DFT results

amorphous mixed oxide of indium, gallium and zinc in the atomic proportions 2:1:1, In atom (bonded to 5 O at 2.04 to 2.17 Å), melt-quench model no. 2, without defects / HSE06 on r2SCAN geometries (remark: such values missed their lab check, which had only other elements; a learned potential made the glass) / ¹¹⁵In NMR quadrupolar coupling parameter C_Q: 235 MHz
In₂O₃ with an amorphous structure, In atom (bonded to 5 O at 2.09 to 2.15 Å), melt-quench model no. 2, without defects / HSE06 on r2SCAN geometries (remark: such values missed their lab check, which had only other elements; a learned potential made the glass) / ¹¹⁵In NMR quadrupolar coupling parameter C_Q: 271 MHz